| Formula | Symmetry | System | Theory | Remark | Surface energy γ [J/m2] |
|---|---|---|---|---|---|
| monoclinic Ag8In2Sn | C2/m | (001) facet, thickness t = 12.7 Å | DFT-LDA | doubtful: it includes the strain energy of another functional's geometry | 1.1 |
| hexagonal Hf4ZnInC2 | P-6m2 | (11-20) facet, thickness t = 6.5 Å | DFT (PBEsol) | - | 2.2 |
| Sc2Te3 | Immm | (010) surface, 17.3 Å film | HISS | doubtful: it includes the strain energy of another functional's geometry | 0.3 |
| tetragonal Zr2Al3 | P4/m | (110) facet, thickness t = 18.7 Å | DFT (PBEsol) | - | 2.3 |
| Fe6Co2N | I4/mmm | (101) surface, 4.1 Å film | DFT (r2SCAN) | - | 2.4 |
| HfTiTa2Ge2 | I4mm | (100) surface, 7.6 Å film | DFT (r2SCAN) | - | 2.4 |
| cubic MoO2 | Fm-3m | (110) facet, thickness t = 8.7 Å | DFT-LDA | doubtful: it includes the strain energy of another functional's geometry | 2.0 |
| monoclinic Ti3In2Se6 | C2/m | (010) facet, thickness t = 10.6 Å | hybrid DFT (HSE06) | doubtful: it includes the strain energy of another functional's geometry | 0.4 |